Calculated properties

rhombohedral ClCsHRb (space group R3m), ε_biax = -0.8% in the (0001) plane
functional: DFT-PBEsol
volume: 33.1 Å³ per atom

triclinic CsS3Si (space group P-1)
functional: PET-OMat-S (machine-learned potential)
volume: 29.3 Å³ per atom